DFT results

Calculations on a neutral Hf monovacancy in Sr4HfO6 [R-3c] (supercell size: 44 atoms, reference: pure elements) with HSE06 (remark: doubtful: it includes the strain energy of another functional's geometry) yield a formation energy E_f of 15.8 eV.

Calculations on Cd at the Pd position (site 1 of 5) in MgPd14Sb [P4/mmm] (1/28 substitution) with vdW-DF-cx yield a mean density of states in a window of roughly ±0.4 eV centred on E_F of 1.073 states/eV per atom.

With OFR2, we obtain for Y2Sc6O [Fm-3m] a mean density of states in a window of roughly ±0.4 eV centred on E_F of 1.510 states/eV per atom.

Calculations on neutral Se on the Cd site in Pb2CdSe2Te [Immm] (supercell size: 30 atoms, reference: pure elements) with r2SCAN+rVV10 yield a formation energy E_f of 2.2 eV.